DFT results

| crystal | system | theory | remark | ⁶⁹Ga isotropic hyperfine coupling constant [MHz] | ⁶⁹Ga hyperfine tensor principal component with the smallest absolute value [MHz] | intermediate-magnitude principal value of the ⁶⁹Ga hyperfine tensor [MHz] | ⁶⁹Ga HFC tensor principal value of greatest magnitude [MHz] |
|---|---|---|---|---|---|---|---|
| amorphous InGaZnO4 (cooled at 3 K/ps) | Ga atom (neighbours O at 1.79, 1.88 and 1.89 Å; nearest metal Zn at 2.99 Å; 1.79 Å from the defect) with the most spin in its sphere at an O vacancy (charge +1; the missing O was bonded to 2 Ga and 2 Zn; nearest metals Ga at 1.8 Å, Zn at 2.0 Å, Zn at 2.3 Å, Ga at 2.4 Å and Ga at 3.6 Å) | DFT (r2SCAN) | not checked against measurements; a learned potential made the glass; this method's Ga and In couplings were 30 to 70% too small in two measured radicals; the isotropic part lacks core polarization; this form is never the stable one in HSE06 | 1327 | 1265 | 1269 | 1448 |
| amorphous Ga2O3 (a-Ga2O3) | Ga atom (neighbours O at 1.86, 1.87, 1.88 and 1.89 Å; nearest metal Ga at 3.12 Å; 2.38 Å from the defect) at interstitial H (charge 0; as unbonded H; nearest metals Ga at 2.4 Å, Ga at 2.7 Å, Ga at 2.8 Å, Ga at 2.9 Å and Ga at 3.0 Å) | HSE06 on r2SCAN geometries | a learned potential made the glass; this method's Ga and In couplings were 30 to 70% too small in two measured radicals; the isotropic part lacks core polarization; this form is never the stable one in HSE06 | -52.7 | -47.5 | -55.1 | -55.4 |